Computed values

With r2SCAN, we obtain for La2Y3 (R-3m) a V/N of 34.6 Å³ per atom.